CoTiV4O12 [C2] | r²SCAN+U | cell volume per atom 13.5 Å³/atom
BaCuF5 [C2/m] | r²SCAN | elastic stiffness C11 79.9 GPa | elastic stiffness C12 17.5 GPa | elastic stiffness C13 31.4 GPa | elastic stiffness C22 157 GPa | elastic stiffness C23 54.7 GPa | elastic stiffness C33 112 GPa
Sr4Cu2Fe3O8Se2 [I4/mmm] | r²SCAN | bulk modulus 86 GPa
Sr6Nb7O21 [R-3] | r²SCAN (remark: metallic, and in good metals electrons carry most of the heat) | bulk-to-shear modulus ratio 1.94 | longitudinal acoustic velocity 7.69 km/s | shear-wave speed cs 4.25 km/s | Debye-averaged speed of sound 4.74 km/s | Debye temperature (ΘD) 595 K | minimum lattice contribution to the thermal conductivity 1.6 W/(m·K)
Mg8AgZn2 [Immm] | r²SCAN | DOS at the Fermi level 0.30 per eV per atom
La2Ir3ZnP4 [P-4m2] | r²SCAN | lightness in the CIE L*a*b* color space 69 | a* -1 | color parameter b* 2 | C*ab 2
SrGeO3 [P-1] | r²SCAN | energy separation between the two highest valence bands 0.00 eV
CsIn5S8 [C2/m] | r²SCAN shifted to the HSE06 gap | long-wavelength refractive index 2.51 | electronic contribution to the dielectric constant 6.31 | 589 nm refractive index 2.72 | optical birefringence (λ → ∞) 0.022 | birefringence at 589 nm 0.046 | photon energy at which the direct absorption coefficient reaches 1 μm⁻¹ 2.67 eV
Y3Au2Ge4 [C2/m] | r²SCAN | lightness in the CIE L*a*b* color space 75 | a* 2 | color parameter b* 2 | C*ab 3
YTeF [P4/nmm] | r²SCAN shifted to the HSE06 gap | computed blueshift of the absorption onset from the bandgap 0.04 eV | photon energy at which the direct absorption coefficient reaches 10 μm⁻¹ 3.02 eV | direct optical absorption coefficient α at λ = 589 nm 6.1 per μm | ideal solar cell efficiency for a 0.5 μm thick absorber with direct absorption only 27.4 %
YRuSi3 [I4mm] | r²SCAN | ε1 at 633 nm -0.32 | absorptive part ε2 of the complex permittivity for 633 nm light 26
Ca3LaAu4 [Im-3m] | r²SCAN | shortest Ca–Au bond length 3.16 angstrom | shortest La–Au bond length 3.16 angstrom
NiCuAl2 [Fm-3m] | r²SCAN | ε1 at 633 nm 8.3 | absorptive part ε2 of the complex permittivity for 633 nm light 26
CaBiPuO6 [P-31c] | r²SCAN | net magnetization 0.085 T
Ca3Ag2InAl6 [R-3m] | r²SCAN | mean Bader basin volume V_Bader of Ca 14.8 Å3 | mean Bader basin volume V_Bader of Ag 26.1 Å3 | mean Bader basin volume V_Bader of In 30.5 Å3 | mean Bader basin volume V_Bader of Al 20.5 Å3
Ca3Au2Zn [Pnma] | r²SCAN | DOS at the Fermi level 0.60 per eV per atom